According to r2SCAN+rVV10, the band of the bend of CH bonded to two C and Hf (the 5th highest in wavenumber of 5 such; 3 modes per cell) at the reacting site before the step O-Hf(C5H5)(NMe2)2* → O-HfH(C5H5)(NMe2)* + MeN=CH2 (earlier: HfCp(NMe2)3 binds at O-H and loses NMe2 as HNMe2) on OH-terminated α-cristobalite SiO2(101) with 4.9 single Si-OH groups per nm² (cell covering 1.6 square nanometres) (remark: such values missed their lab check in r2SCAN+rVV10) has a harmonic wavenumber of the band's lowest mode of 807 cm-1 and a harmonic wavenumber of the band's highest mode of 827 cm-1.

According to r2SCAN+rVV10, the band of the bend of SiH bonded to three Si (4 modes per cell) at the reacting site before the step PH3(g) → PH2* + H* (at two bonded surface atoms (bare Si and bare Si)) on otherwise H-covered Si(110) (1.3 nm² cell) has a harmonic wavenumber of the band's lowest mode of 617 cm-1 and a harmonic wavenumber of the band's highest mode of 636 cm-1.